First-principles data

According to r2SCAN+rVV10 and r2SCAN, TlErS$_2$ (R$\bar{3}$m, no. 166) has a Fröhlich coupling constant α for electrons of 2.35, a binding energy of the electron polaron of 69 meV, an electron effective mass including polaronic renormalisation of 1.6 m_0, a hole Fröhlich coupling constant of 1.43, a hole-polaron binding energy E$_b$ of 42 meV and a hole polaron effective mass of 0.46 m_0.
At the HSE06 + SOC level, electrons as charge carriers in Al$_2$CTe (I$\bar{4}$2d, no. 122) shows a S at carrier concentration 1e+18 cm⁻³ and T = 300 K of -342 uV/K, a S at carrier concentration 1e+19 cm⁻³ and T = 300 K of -159 uV/K and a S at carrier concentration 1e+20 cm⁻³ and T = 300 K of -45 uV/K.